Calculated properties

With SevenNet-l3i5+D3(BJ) (machine-learned potential), we obtain for AgYO2 (P6_3/mmc, No. 194) a volume per atom of 17 Å3/atom.

Calculations on Ca4Sb2S (I-42d) (+1% biaxial strain in the (001) plane, other dimensions held) with HSE12s yield a calculated minimum direct energy gap of 1.750 eV.

With r²SCAN, we obtain for Al8C2S7O (Cm, No. 8) (+1.5% biaxial strain in the (010) plane) (remark: doubtful) a direction-averaged hole mass mh (harmonic mean) of 1.109 m0.

With PET-OMat-S (machine-learned potential), we obtain for TiNb5C3 (R3) a heat of formation of -0.5 eV/atom.